DFT results

amorphous SiN:H network in which H makes up 20% of the atoms (Si44N62H26 cell), one NH3 molecule, at one cell's bottleneck, in a ring of 9 Si and 9 N atoms, centred 1.7 Å from the nearest atom of the undisturbed glass, closest contact N to H 1.66 Å; transition-state theory on r2SCAN+rVV10 (remark: not checked against measurements; the glass is a bond-switching model; may hold only below about 10^0 Pa; for the intact gas, which may also react with the glass; uncertain by an order of magnitude or more; a real film may be far more permeable); log10 of that cell's dilute-gas permeability in mol/(m s Pa) at 25 °C: -33.6
densified glassy SiO2, one NH3 molecule, at one cell's bottleneck, in a ring of 8 Si and 8 O atoms, centred 1.74 Å from the nearest atom of the undisturbed glass, closest contact H to O 1.82 Å; transition-state theory on r2SCAN+rVV10 (remark: not checked against measurements; the glass is a bond-switching model; one of the path's saddles is unconfirmed, so the barrier may be too low; a lower path may be missing; uncertain by an order of magnitude or more; a real film may be far more permeable); log10 of that cell's dilute-gas permeability in mol/(m s Pa) at 200 °C: -27.7; log10 of that cell's dilute-gas permeability in mol/(m s Pa) at 400 °C: -24.3; log10 of that cell's dilute-gas permeability in mol/(m s Pa) at 900 °C: -20.8
Si32P4O74 supercell representing PSG with Si/P = 8, one CO molecule, at one cell's bottleneck, centred 2.21 Å from the nearest atom of the undisturbed glass, closest contact O to O 2.53 Å; transition-state theory on r2SCAN+rVV10 (remark: not checked against measurements; the glass is a bond-switching model; uncertain by an order of magnitude or more; a real film may be far more permeable); log10 of that cell's dilute-gas permeability in mol/(m s Pa) at 25 °C: -28.4; log10 of that cell's dilute-gas permeability in mol/(m s Pa) at 200 °C: -23.6; log10 of that cell's dilute-gas permeability in mol/(m s Pa) at 400 °C: -21.1; log10 of that cell's dilute-gas permeability in mol/(m s Pa) at 900 °C: -18.5
amorphous SiOCN with 11% H (modelled as Si40O40N18C10H14), one NO molecule, at one cell's bottleneck, centred 1.88 Å from the nearest atom of the undisturbed glass, closest contact N to H 2.02 Å; transition-state theory on r2SCAN+rVV10 (remark: not checked against measurements; the glass is a bond-switching model; the search can miss sites where the gas takes an electron or reacts; the gas only turns or shifts at the saddle; uncertain by an order of magnitude or more; a real film may be far more permeable); log10 of that cell's dilute-gas permeability in mol/(m s Pa) at 200 °C: -15.6; log10 of that cell's dilute-gas permeability in mol/(m s Pa) at 400 °C: -15.4
amorphous Si42C10O64 cell representing H-free SiOC with 9 at.% C, one NH3 molecule; transition-state theory on PBE0-D3(BJ) on r2SCAN+rVV10 geometries (remark: not checked against measurements; the glass is a bond-switching model; for the intact gas, which may also react with the glass; uncertain by an order of magnitude or more; a real film may be far more permeable; in some cells a lower path may be missing); dilute-gas permeability at 200 °C (log10 of the value in mol/(m s Pa), median of 5 cells): -18.9; dilute-gas permeability at 400 °C (log10 of the value in mol/(m s Pa), median of 5 cells): -17.7; dilute-gas permeability at 900 °C (log10 of the value in mol/(m s Pa), median of 5 cells): -16.4
BPSG dielectric containing three boron and two phosphorus atoms per 14 silicon atoms (represented by Si28B6P4O75), one H2O molecule; transition-state theory on rev-vdW-DF2 on r2SCAN+rVV10 geometries (remark: not checked against measurements; the glass is a bond-switching model; may hold only below about 10^2 Pa; uncertain by an order of magnitude or more; a real film may be far more permeable; in some cells a lower path may be missing); dilute-gas permeability at 25 °C (log10 of the value in mol/(m s Pa), median of 5 cells): -18.8
organosilicate glass (SiCOH) with one methyl group to three Si (modelled as Si30C10O55H30), one N2 molecule, at one cell's bottleneck, centred 1.83 Å from the nearest atom of the undisturbed glass, closest contact N to H 2.46 Å; transition-state theory on r2SCAN+rVV10 (remark: not checked against measurements; the glass is a bond-switching model; uncertain by an order of magnitude or more; a real film may be far more permeable); log10 of that cell's dilute-gas permeability in mol/(m s Pa) at 25 °C: -21.7; log10 of that cell's dilute-gas permeability in mol/(m s Pa) at 200 °C: -19.1; log10 of that cell's dilute-gas permeability in mol/(m s Pa) at 400 °C: -17.7
organosilicate glass (SiCOH) with CH3/Si = 2/3 (Si27C18O45H54 model), one He atom, at one cell's bottleneck, centred 2.26 Å from the nearest atom of the undisturbed glass, closest contact He to H 2.45 Å; transition-state theory on r2SCAN+rVV10 (remark: not checked against measurements; the glass is a bond-switching model; what the saddle joins is unconfirmed; the barrier is only a lower bound for its path; uncertain by an order of magnitude or more; a real film may be far more permeable); log10 of that cell's dilute-gas permeability in mol/(m s Pa) at 25 °C: -13.1; log10 of that cell's dilute-gas permeability in mol/(m s Pa) at 200 °C: -12.8; log10 of that cell's dilute-gas permeability in mol/(m s Pa) at 400 °C: -12.6
amorphous hydrogenated silicon carbonitride (a-SiCN:H) containing 39 at.% hydrogen (Si36N22C28H54 model), one NH3 molecule, at one cell's bottleneck, centred 1.88 Å from the nearest atom of the undisturbed glass, closest contact H to H 1.65 Å; transition-state theory on r2SCAN+rVV10 (remark: not checked against measurements; the glass is a bond-switching model; a lower path may be missing; uncertain by an order of magnitude or more; a real film may be far more permeable); log10 of that cell's dilute-gas permeability in mol/(m s Pa) at 200 °C: -17.4; log10 of that cell's dilute-gas permeability in mol/(m s Pa) at 400 °C: -16.8
TiSi2O6 in the amorphous state, one H2 molecule, at one cell's bottleneck, in a ring of 1 Ti, 7 Si and 8 O atoms, centred 1.78 Å from the nearest atom of the undisturbed glass, closest contact H to O 2.24 Å; transition-state theory on r2SCAN+rVV10 (remark: not checked against measurements; a learned potential made the glass; uncertain by an order of magnitude or more; a real film may be far more permeable); log10 of that cell's dilute-gas permeability in mol/(m s Pa) at 25 °C: -20.0; log10 of that cell's dilute-gas permeability in mol/(m s Pa) at 200 °C: -17.4; log10 of that cell's dilute-gas permeability in mol/(m s Pa) at 400 °C: -16.0; log10 of that cell's dilute-gas permeability in mol/(m s Pa) at 900 °C: -14.6
amorphous SiO2 with one OH group to six Si (modelled as Si36O75H6), one CH4 molecule; transition-state theory on rev-vdW-DF2 on r2SCAN+rVV10 geometries (remark: not checked against measurements; the glass is a bond-switching model; uncertain by an order of magnitude or more; a real film may be far more permeable; in some cells counted from a lower form of the glass, or a lower path may be missing); dilute-gas permeability at 25 °C (log10 of the value in mol/(m s Pa), median of 5 cells): -31.8; dilute-gas permeability at 200 °C (log10 of the value in mol/(m s Pa), median of 5 cells): -25.5; dilute-gas permeability at 400 °C (log10 of the value in mol/(m s Pa), median of 5 cells): -22.3
fluorosilicate glass (SiOF) with 7% F (modelled as Si36F8O68), one NO molecule; transition-state theory on r2SCAN on r2SCAN+rVV10 geometries (remark: not checked against measurements; the glass is a bond-switching model; the search can miss sites where the gas takes an electron or reacts; uncertain by an order of magnitude or more; a real film may be far more permeable; in some cells a lower path may be missing); dilute-gas permeability at 25 °C (log10 of the value in mol/(m s Pa), median of 5 cells): -25.6; dilute-gas permeability at 200 °C (log10 of the value in mol/(m s Pa), median of 5 cells): -21.7; dilute-gas permeability at 400 °C (log10 of the value in mol/(m s Pa), median of 5 cells): -19.7; dilute-gas permeability at 900 °C (log10 of the value in mol/(m s Pa), median of 5 cells): -17.5
GeS2 in the amorphous state, one He atom; transition-state theory on rev-vdW-DF2 on r2SCAN+rVV10 geometries (remark: not checked against measurements; a learned potential made the glass; uncertain by an order of magnitude or more; a real film may be far more permeable; in some cells a lower path may be missing); dilute-gas permeability at 25 °C (log10 of the value in mol/(m s Pa), median of 5 cells): -17.4; dilute-gas permeability at 200 °C (log10 of the value in mol/(m s Pa), median of 5 cells): -15.7; dilute-gas permeability at 400 °C (log10 of the value in mol/(m s Pa), median of 5 cells): -14.9
Si2N2O in the amorphous state, one Kr atom; transition-state theory on PBE0-D3(BJ) on r2SCAN+rVV10 geometries (remark: not checked against measurements; a learned potential made the glass; uncertain by an order of magnitude or more; a real film may be far more permeable); dilute-gas permeability at 25 °C (log10 of the value in mol/(m s Pa), median of 5 cells): -120.0; dilute-gas permeability at 200 °C (log10 of the value in mol/(m s Pa), median of 5 cells): -81.1; dilute-gas permeability at 400 °C (log10 of the value in mol/(m s Pa), median of 5 cells): -61.4; dilute-gas permeability at 900 °C (log10 of the value in mol/(m s Pa), median of 5 cells): -41.5
hydrogenated amorphous carbon (a-C:H) with 36% H (modelled as C96H54), one N2 molecule; transition-state theory on rev-vdW-DF2 on r2SCAN+rVV10 geometries (remark: not checked against measurements; the glass is a bond-switching model; for the intact gas, which may also react with the glass; uncertain by an order of magnitude or more; a real film may be far more permeable); dilute-gas permeability at 25 °C (log10 of the value in mol/(m s Pa), median of 5 cells): -47.7; dilute-gas permeability at 200 °C (log10 of the value in mol/(m s Pa), median of 5 cells): -35.7; dilute-gas permeability at 400 °C (log10 of the value in mol/(m s Pa), median of 5 cells): -29.5
OSG (SiCOH) with one methyl group per Si atom (modeled as Si22C22O33H66), one He atom, at one cell's bottleneck, centred 1.33 Å from the nearest atom of the undisturbed glass, closest contact He to H 2.20 Å; transition-state theory on r2SCAN+rVV10 (remark: not checked against measurements; the glass is a bond-switching model; uncertain by an order of magnitude or more; a real film may be far more permeable); log10 of that cell's dilute-gas permeability in mol/(m s Pa) at 25 °C: -16.4; log10 of that cell's dilute-gas permeability in mol/(m s Pa) at 200 °C: -15.1; log10 of that cell's dilute-gas permeability in mol/(m s Pa) at 400 °C: -14.4
organosilicate glass (SiCOH) with 25% of its bridges as Si-CH2-Si (Si32C16O48H32 model), one HCl molecule, at one cell's bottleneck, in a ring of 9 Si, 3 C and 6 O atoms, centred 2.11 Å from the nearest atom of the undisturbed glass, closest contact H to O 1.87 Å; transition-state theory on r2SCAN+rVV10 (remark: not checked against measurements; the glass is a bond-switching model; the top is approximate, as no saddle converged; uncertain by an order of magnitude or more; a real film may be far more permeable); log10 of that cell's dilute-gas permeability in mol/(m s Pa) at 200 °C: -22.2; log10 of that cell's dilute-gas permeability in mol/(m s Pa) at 400 °C: -20.0
boron-doped amorphous silica (4 B per 15 Si, Si30B8O72 supercell), one Ar atom; transition-state theory on rev-vdW-DF2 on r2SCAN+rVV10 geometries (remark: not checked against measurements; the glass is a bond-switching model; may hold only below about 10^5 Pa; uncertain by an order of magnitude or more; a real film may be far more permeable); dilute-gas permeability at 25 °C (log10 of the value in mol/(m s Pa), median of 5 cells): -31.8
SiBCN glass (H atomic fraction 8%, model stoichiometry Si28B24N54C8H10), one CO2 molecule; transition-state theory on PBE0-D3(BJ) on r2SCAN+rVV10 geometries (remark: not checked against measurements; the glass is a bond-switching model; for the intact gas, which may also react with the glass; may be too low, as a cell with no path isn't counted; uncertain by an order of magnitude or more; a real film may be far more permeable; in some cells the gas reacts beyond the saddle); dilute-gas permeability at 200 °C (log10 of the value in mol/(m s Pa), median of 3 cells): -24.5; dilute-gas permeability at 400 °C (log10 of the value in mol/(m s Pa), median of 3 cells): -21.8
Ta2O5 in the amorphous state, one H2O molecule; transition-state theory on PBE0-D3(BJ) on r2SCAN+rVV10 geometries (remark: not checked against measurements; a learned potential made the glass; may hold only below about 10^-4 Pa; for the intact gas, which may also react with the glass; uncertain by an order of magnitude or more; a real film may be far more permeable; in some cells a lower path may be missing, or the top is approximate, as no saddle converged, or the gas reacts beyond the saddle, or one of the path's saddles is unconfirmed, so the barrier may be too low); dilute-gas permeability at 25 °C (log10 of the value in mol/(m s Pa), median of 5 cells): -33.4
HfSiO4 in the amorphous state, one N2 molecule; transition-state theory on r2SCAN on r2SCAN+rVV10 geometries (remark: not checked against measurements; a learned potential made the glass; uncertain by an order of magnitude or more; a real film may be far more permeable; in some cells what the saddle joins is unconfirmed, or the top is approximate, as no saddle converged); dilute-gas permeability at 25 °C (log10 of the value in mol/(m s Pa), median of 5 cells): -51.3; dilute-gas permeability at 200 °C (log10 of the value in mol/(m s Pa), median of 5 cells): -38.0; dilute-gas permeability at 400 °C (log10 of the value in mol/(m s Pa), median of 5 cells): -31.2; dilute-gas permeability at 900 °C (log10 of the value in mol/(m s Pa), median of 5 cells): -24.2
Al2O3 in the amorphous state, one N2 molecule; transition-state theory on rev-vdW-DF2 on r2SCAN+rVV10 geometries (remark: not checked against measurements; a learned potential made the glass; for the intact gas, which may also react with the glass; uncertain by an order of magnitude or more; a real film may be far more permeable; in some cells a lower path may be missing, or the gas is partly an ion, which semilocal DFT favours, or one of the path's saddles is unconfirmed, so the barrier may be too low, or the gas only turns or shifts at the saddle); dilute-gas permeability at 25 °C (log10 of the value in mol/(m s Pa), median of 5 cells): -104.8; dilute-gas permeability at 200 °C (log10 of the value in mol/(m s Pa), median of 5 cells): -71.9; dilute-gas permeability at 400 °C (log10 of the value in mol/(m s Pa), median of 5 cells): -55.2
HfO2 in the amorphous state, one N2 molecule; transition-state theory on rev-vdW-DF2 on r2SCAN+rVV10 geometries (remark: not checked against measurements; a learned potential made the glass; for the intact gas, which may also react with the glass; uncertain by an order of magnitude or more; a real film may be far more permeable; in some cells the gas reacts beyond the saddle, or a lower path may be missing, or the gas is partly an ion, which semilocal DFT favours, or the gas only turns or shifts at the saddle); dilute-gas permeability at 25 °C (log10 of the value in mol/(m s Pa), median of 5 cells): -98.8; dilute-gas permeability at 200 °C (log10 of the value in mol/(m s Pa), median of 5 cells): -68.3; dilute-gas permeability at 400 °C (log10 of the value in mol/(m s Pa), median of 5 cells): -52.7
sp²-bonded amorphous BN, one Xe atom; transition-state theory on r2SCAN+rVV10 (remark: not checked against measurements; the glass is a bond-switching model; uncertain by an order of magnitude or more; a real film may be far more permeable); dilute-gas permeability at 25 °C (log10 of the value in mol/(m s Pa), median of 5 cells): -95.5; dilute-gas permeability at 200 °C (log10 of the value in mol/(m s Pa), median of 5 cells): -65.5; dilute-gas permeability at 400 °C (log10 of the value in mol/(m s Pa), median of 5 cells): -50.3